Q: What does a mean-field microkinetic model on r²SCAN+rVV10//rev-vdW-DF2 (worse than guessing on published processes) give for the CoCl2/purge/Al(N(CH3)2)3/purge/H2/purge sequence for thermal ALD of CoAl on Al/Co-terminated CoAl(110) (doses: 10 Pa for 2 s then 100 Pa for 10 s then 100 Pa for 10 s, with 5 s purges) (remark: this model missed its lab check; growth may be false or begin too cold, as the functionals may put it too far downhill; growth from the precursor alone may be false; the slab's lower magnetic state isn't used; self-limited growth, off the film's composition, with solid C favoured)?
A: The net Al GPC at 100 °C is 0.00 atoms/nm² and the net Co GPC at 100 °C is 5.5 atoms/nm².

Q: What does rev-vdW-DF2 give for a bilayer of GaSe-type Ga2SSe (Se-Ga-Ga-S from the bottom) on GaSe-type Ga2SSe (S-Ga-Ga-Se from the bottom) in AbbA AbbA stacking (sites labeled bottom to top, uppercase for anions and lowercase for cations) (remark: not checked against measurements; sensitive to the choice of valence shells)?
A: The ΔE_stack w.r.t. AbbA BccB is 61.52 meV per unit cell and the interlayer spacing d (between the facing atomic planes) is 3.848 angstrom.